DFT results

| Crystal | Symmetry | Theory | Result | experimental value |
|---|---|---|---|---|
| BGaMn | Cmmm, #65 | r²SCAN | density 6.43 g/cm³; energy above competing phases 86 meV/atom; states at Fermi level 0.27 per eV per atom | - |
| CrGa₂O₅ | C2/m, #12 | r²SCAN+U | density 4.86 g/cm³; energy above competing phases 50 meV/atom | - |
| AlNb₂ScTe₆ | P1, #1 | r²SCAN+rVV10 | density 5.99 g/cm³; energy above competing phases 73 meV/atom; cohesive energy 4.37 eV/atom; states at Fermi level 0.30 per eV per atom | - |
| W2Si | I4/mcm | r²SCAN | density 15.20 g/cm³; energy above competing phases 21 meV/atom; cohesive energy 7.00 eV/atom; states at Fermi level 0.54 per eV per atom | - |
| Ti4Co6Rh2In3Ge | R-3m | r²SCAN | density 8.58 g/cm³; energy above competing phases 36 meV/atom; cohesive energy 4.73 eV/atom; states at Fermi level 0.35 per eV per atom | - |
| B₃Ba₃ClO₉Pb₂ | C222₁, #20 | r²SCAN | density 5.74 g/cm³; energy above competing phases -13 meV/atom; cohesive energy 5.78 eV/atom | - |
| Ni12Be5AlSi6 | P3 | r²SCAN | density 6.37 g/cm³; energy above competing phases 22 meV/atom; cohesive energy 4.94 eV/atom; states at Fermi level 0.14 per eV per atom | - |
| FeInO₅Pt | P1, #1 | r²SCAN+U | density 8.25 g/cm³; energy above competing phases 83 meV/atom | - |
| Os₃Si₂TaZr₃ | P6̄2m, #189 | r²SCAN | density 11.75 g/cm³; cohesive energy 7.24 eV/atom; states at Fermi level 0.622 per eV per atom | - |
| GaGeMn₂Th | I4mm, #107 | r²SCAN | density 8.45 g/cm³; energy above competing phases 12 meV/atom; cohesive energy 4.35 eV/atom; states at Fermi level 0.49 per eV per atom | - |
| BiFMg₂Se₃ | P2₁/m, #11 | r²SCAN+rVV10 | density 4.88 g/cm³; energy above competing phases 116 meV/atom; cohesive energy 3.67 eV/atom | - |
| Mo₇Si₃ | P1, #1 | r²SCAN | density 8.66 g/cm³; energy above competing phases 53 meV/atom; cohesive energy 5.65 eV/atom; states at Fermi level 0.46 per eV per atom | - |
| MgTi(BO3)2 | R-3 | r²SCAN+U | density 3.46 g/cm³ | - |
| Al₂Ba₂Se₅ | C2/c, #15 | r²SCAN+rVV10 | density 4.60 g/cm³; energy above competing phases 10 meV/atom; cohesive energy 4.54 eV/atom | - |
| Nb3Ni | Pm-3n | r²SCAN | density 8.60 g/cm³; energy above competing phases 59 meV/atom; cohesive energy 6.05 eV/atom; states at Fermi level 0.95 per eV per atom | - |
| LiMnO₂ | I4₁/a, #88 | r²SCAN+U | density 4.31 g/cm³; energy above competing phases 16 meV/atom | LiMnO2 (orthorhombic, Pmmn): density = 4.2 g/cm³ |
| MnS₂ | Fd3̄m, #227 | r²SCAN+rVV10 | density 3.63 g/cm³; energy above competing phases 6 meV/atom; cohesive energy 4.00 eV/atom; states at Fermi level 0.04 per eV per atom | MnS2 (Pa-3): density = 3.463 g/cm³ (specific gravity relative to water) |
| O₃Ru | Pm3̄m, #221 | r²SCAN+rVV10 | density 4.85 g/cm³; energy above competing phases 201 meV/atom; cohesive energy 4.56 eV/atom; states at Fermi level 0.45 per eV per atom | - |
| nevskite (BiSe) | P3̄m1, #164 | r²SCAN+rVV10 | density 7.96 g/cm³; energy above competing phases 5 meV/atom; cohesive energy 2.98 eV/atom; states at Fermi level 0.06 per eV per atom | density = 8.4 g/cm³ (hexagonal) |
| CuCoO2 | R-3m | r²SCAN+U | density 6.51 g/cm³; energy above competing phases -16 meV/atom | - |
| NiTe₅Ti₂ | P2₁/m, #11 | r²SCAN+rVV10 | density 6.38 g/cm³; energy above competing phases 33 meV/atom; cohesive energy 4.06 eV/atom; states at Fermi level 0.60 per eV per atom | - |
| AlBa₂LiMo₂O₁₂Sr₂ | I4₁/amd, #141 | r²SCAN | density 5.82 g/cm³; energy above competing phases 11 meV/atom; cohesive energy 5.75 eV/atom | - |
| F₃Sc | P6₃22, #182 | r²SCAN | density 3.10 g/cm³; energy above competing phases 18 meV/atom; cohesive energy 5.90 eV/atom | F3Sc (Pm-3m): cohesive energy = 5.86 eV per atom (heats of formation); F3Sc (rhombohedral): density = 2.5 g/cm³ |
| inverse spinel CoFe₂O₄ | Imma, #74 | r²SCAN+U | density 5.26 g/cm³; energy above competing phases -31 meV/atom | CoFe2O4 (Fd-3m): density = 5300 kg/m³ (literature input to plate model) |